First-principles data

Compound	System	Functional	Remark	Vertical level above valence band of β-Ga2O3 (charge -1 to 0) [eV]	Relaxation energy after the vertical transition from charge -1 to 0 [eV]	Mass-weighted distortion ΔQ (0/-1) [amu^½ Å]
interstitial H near the interface of amorphous SiO2 on β-Ga2O3(-201)	1.5 Å into the amorphous SiO2 from interface 2, bonded to 1 O at charge +1, bonded to 1 Ga at charge -1	DFT-HSE06	one site in one model; a metastable level; the H stays a proton, with its electrons on the stack's own atoms; this method missed its lab check; includes rebonding	0.62	2.28	9.7